Calculated properties

r²SCAN+rVV10 gives Pb2GeBr6 (space group P-31m) a Ge–Br nearest-neighbor distance of 2.83 Å and a Pb–Br nearest-neighbor distance of 3.03 Å.

r2SCAN meta-GGA gives hexagonal ScRhZn (space group P-62m) a lightness (L*) of 74, a CIE a* of 0.00, a CIE b* of -7 and a CIELAB chroma C* of 7.

r2SCAN meta-GGA predicts that orthorhombic LuBiO3 (space group Pnma) has a VB1–VB2 splitting of 0.22 eV.

r2SCAN meta-GGA gives monoclinic Mg6PdZn5 (space group P2/m) a width of the hyperbolic region of 0.00 eV and a mean interband ε″ (800–2500 nm) of 65.

r2SCAN meta-GGA gives orthorhombic Sc5W2C7 (space group Cmmm) an ε_2 at 0.5 eV excluding the intraband (Drude) term of 20, an ε_2 at 0.75 eV excluding the intraband (Drude) term of 17, an ε_2 at 1 eV excluding the intraband (Drude) term of 17, an ε_2 at 1.25 eV excluding the intraband (Drude) term of 15, an ε_2 at 1.5 eV excluding the intraband (Drude) term of 18 and an ε_2 at 2 eV excluding the intraband (Drude) term of 13.

r2SCAN meta-GGA gives tetragonal RhSnIrO6 (space group P42nm) a mean Rh Bader volume of 11.4 Å^3, a mean Sn Bader volume of 9.9 Å^3, a mean Ir Bader volume of 11.8 Å^3 and a mean O Bader volume of 11.1 Å^3.

r2SCAN meta-GGA predicts that Sn-119 Moessbauer spectrometry of orthorhombic Au4Ga2Sn (space group Cmmm) has a Sn Mössbauer shift δ (w.r.t. CaSnO3 or SnO2) of 2.83 mm/s, a quadrupole splitting ΔE_Q of Sn of 0.37 mm/s, a V_zz(Sn) of -4.14 ×10²¹ V/m² and a η_Q(Sn) of 0.72.

r²SCAN+rVV10 gives monoclinic Pb3Sn4S8 (space group C2/m) a sulfur 3p occupation number per atom of 4.6 and a band center ε_3p − E_F of occupied S states of -3.50 eV.

r2SCAN meta-GGA predicts that tetragonal Ti3Cu4Si6 (space group I4/mmm) has a σ_abs/V for a small spherical nanoparticle in water at λ = 400–700 nm of 12 μm²/μm³ and a σ_abs/V for a small spherical nanoparticle in water at λ = 700–1350 nm of 4.1 μm²/μm³.

r²SCAN + SOC gives monoclinic Te2Br (space group Cm) a SOC-induced valence-band spin splitting of 38 meV, a coefficient α of the SOC-induced valence-band spin splitting of 0.89 eV Å and a conduction band spin-splitting energy of 130 meV.

r2SCAN meta-GGA predicts that orthorhombic CaTi2O5 (space group Cmcm) has an electron effective mass along a of 1.4 mₑ, an electron mass parallel to the c-axis of 2.5 mₑ and a conduction-band effective mass along b of 28 mₑ.

r²SCAN+U predicts that triclinic Zn2Cr5(PO4)6 (space group P-1) has an electron mass 2° off the a-axis of 1.9 mₑ and an electron m* at 14° relative to [111] of 20 mₑ.

r²SCAN+rVV10 predicts that YSnBi (space group Cmcm) has a closest Sn–Sn contact distance of 2.94 Å, a closest Bi–Bi contact distance of 3.15 Å and an Y–Sn nearest-neighbor distance of 3.23 Å.

r2SCAN meta-GGA predicts that orthorhombic CuCrHfS4 (space group Imma) has a magnetic moment of 0.00 μ_B/atom.

r2SCAN meta-GGA gives orthorhombic BaAu4Si2 (space group Cmmm) a bare Drude plasma energy of 5.37 eV, a minimum unscreened ħω_p over polarizations of 5.21 eV, a lowest plasmon energy ħω_pl of 11.89 eV, a total solar absorptance of an opaque surface of 42 %, a T_lum (film thickness 10 nm) of 25 % and a width of the hyperbolic region of 0.00 eV.

r2SCAN meta-GGA gives Y3Rh2PdSn3 (space group P-62m) an yttrium 4d occupation number per atom of 2.1, a band center ε_4d − E_F of occupied Y states of -2.37 eV, a rhodium 4d occupation number per atom of 8.5, a band center ε_4d − E_F of occupied Rh states of -2.21 eV, a palladium 4d occupation number per atom of 9.3 and a band center ε_4d − E_F of occupied Pd states of -3.76 eV.

r2SCAN meta-GGA gives tetragonal Hf4AlGe7 (space group I-4m2) an optical reflectivity R at 450 nm of 54 %, an optical reflectivity R at 550 nm of 57 %, an optical reflectivity R at 633 nm of 58 % and an optical reflectivity R at 650 nm of 59 %.

r²SCAN+rVV10 gives triclinic C16H12FNO5S (space group P-1) an electron effective mass of 12.00 mₑ.

r²SCAN+rVV10 gives monoclinic Hg(IO3)2 (space group P21) an elastic constant C11 of 68.0 GPa, an elastic constant C12 of 42.5 GPa, an elastic constant C13 of 31.6 GPa, an elastic constant C22 of 69.4 GPa, an elastic constant C23 of 37.2 GPa and an elastic constant C33 of 68.2 GPa.

HSE06 hybrid DFT gives monoclinic Cs2Tl3Sb (space group C2/c) a calculated band gap of 0.00 eV.

r2SCAN meta-GGA gives orthorhombic Sc6Ni2In (space group Immm) a Sc 3d partial density of states at the Fermi level per eV per Sc atom of 1.01, a Ni 3d partial density of states at the Fermi level per eV per Ni atom of 0.33, an In 5s partial density of states at the Fermi level per eV per In atom of 0.012 and an In 5p partial density of states at the Fermi level per eV per In atom of 0.20.

r²SCAN+rVV10 gives monoclinic Tl2Sc2PaS6 (space group C2/m) an electron effective mass for density of states calculations of 2.3 mₑ, a conduction-band effective DOS at 300 K of 8.9e+19 cm⁻³, a gap to the next-higher conduction band in the same spin channel of 0.03 eV, an E_CBM(opposite spin) − E_CBM of 0.08 eV, an effective mass of holes of 24 mₑ and a valence band DOS mass of 9.8 mₑ.

r2SCAN meta-GGA gives monoclinic Rb3EuF7 (space group Cm) a Eu–F nearest-neighbor distance of 2.18 Å and a Rb–F nearest-neighbor distance of 2.72 Å.

r²SCAN+rVV10 gives tetragonal Sr2YPd3Sb4 (space group P-4m2) a mean atomic volume of 25.1 Å3/atom.